{"formula": "tetragonal Sc2Rh4Ni2BC", "sg": "P4/mmm", "case": "1/1 superlattice", "xc": "vdW-DF", "remark": "doubtful: the average over energy may be far from the value at the Fermi level itself, and can even change the other way", "N(E) within ~0.4 eV of E_F [states/eV per atom]": 0.505}
{"formula": "hexagonal FeGe", "xc": "r²SCAN", "N(E) within ~0.4 eV of E_F [states/eV per atom]": 0.540, "spin polarization near the Fermi level [%]": -6.42, "maximum local spin moment [Bohr magnetons]": 2.389, "observed": "ordered moment 1.7 μB (hexagonal, for Fe, neutron diffraction)"}